DFT results

PBEsol gives PbSn2MgTe4 (space group Pmm2) a ΔE_f of -0.42 eV atom⁻¹.
r²SCAN gives ZrTiFe2Ir2Ga2 (space group P-4m2, No. 115) a ΔE_f of -0.56 eV atom⁻¹.
LDA predicts that Ti3TaC2N2 (space group R-3m, No. 166) (remark: doubtful: it includes the strain energy of another functional's geometry) has a ΔE_f of -1.66 eV atom⁻¹.
vdW-DF-cx gives Ti4MnSe8 (space group R-3m) (remark: doubtful: it includes the strain energy of another functional's geometry) a ΔE_f of -1.07 eV atom⁻¹.
rev-vdW-DF2 predicts that HfH2S2 (space group C2/m, No. 12) has a ΔE_f of -1.02 eV atom⁻¹.
PBEsol predicts that Sr4TiCoO8 (space group Cmmm) has a ΔE_f of -2.68 eV atom⁻¹.
r²SCAN predicts that Ti2NbSn (space group Cmcm) has a ΔE_f of -0.36 eV atom⁻¹.
rev-vdW-DF2 predicts that Ga7AlTe2Se6 (space group P3m1, No. 156) has a ΔE_f of -0.51 eV atom⁻¹.
PBEsol predicts that UCo2In (space group Fm-3m, No. 225) has a ΔE_f of 0.05 eV atom⁻¹.
BLYP predicts that V5Ru4Pt (space group P4/mmm, No. 123) (remark: doubtful: it includes the strain energy of another functional's geometry) has a ΔE_f of -0.22 eV atom⁻¹.
HSE06 gives ZrPt7 (space group Fm-3m, No. 225) (remark: doubtful: it includes the strain energy of another functional's geometry) a ΔE_f of -0.58 eV atom⁻¹.
PBEsol predicts that KOsAlH6 (space group P312, No. 149) has a ΔE_f of -0.26 eV atom⁻¹.
HSE06 predicts that SiZrTi2O8 (space group P422, No. 89) (remark: doubtful: it includes the strain energy of another functional's geometry) has a ΔE_f of -2.79 eV atom⁻¹.
MACE-MPA-0 (machine-learned potential) gives Fe3Rh2PdNi6 (space group Pmm2, No. 25) a ΔE_f of -0.06 eV atom⁻¹.
TM gives Mg2BiI (space group P4/mmm, No. 123) a ΔE_f of -0.43 eV atom⁻¹.
r²SCAN gives Ag4AlGa3Se8 (space group C2, No. 5) a ΔE_f of -0.59 eV atom⁻¹.
vdW-DF2 predicts that CdGaAsSe (space group R3m, No. 160) has a ΔE_f of -0.44 eV atom⁻¹.
PET-OMat-S (machine-learned potential) predicts that Cu8AgAu (space group P2/m, No. 10) has a ΔE_f of 0.06 eV atom⁻¹.
r²SCAN gives Cs2MnCl4 (cesium tetrachloromanganate(II)) (space group I4/mmm, No. 139) (remark: not the ground state) a ΔE_f of -2.06 eV atom⁻¹. In experiments on Cs2MnCl4 (phase not stated), the formation enthalpy is -333.8 kcal/mol (298 K, solution calorimetry).
PBEsol gives Ag2CuSbS4 (space group I-42m) a ΔE_f of -0.14 eV atom⁻¹.
vdW-DF gives PbMg2S3 (space group P3m1, No. 156) a ΔE_f of -1.33 eV atom⁻¹.
HSE06 gives TaCr2BC (space group Pmc21, No. 26) (remark: doubtful: it includes the strain energy of another functional's geometry) a ΔE_f of 0.33 eV atom⁻¹.
r²SCAN gives Lu5Sb3S (space group P63/mcm, No. 193) a ΔE_f of -1.28 eV atom⁻¹.
AM05 gives Pd2AgAuZn (space group Cmcm, No. 63) (remark: doubtful: it includes the strain energy of another functional's geometry) a ΔE_f of -0.30 eV atom⁻¹.